Calculations on a Ga atom (bonded to 4 O; 3.33 Å from the defect) at an O vacancy holding two H (charge 0; as two H on metals; the missing O was bonded to 3 Ga and 1 Zn; nearest metals Ga at 1.7 Å, Ga at 2.0 Å, Ga at 2.4 Å, Zn at 2.7 Å and Ga at 3.5 Å) in non-crystalline In–Ga–Zn oxide with [In]:[Ga]:[Zn] = 1:4:1 with HSE06 on r2SCAN geometries (remark: such values missed their lab check; a learned potential made the glass) yield a quadrupole coupling C_Q of ⁷¹Ga of 11.2 MHz.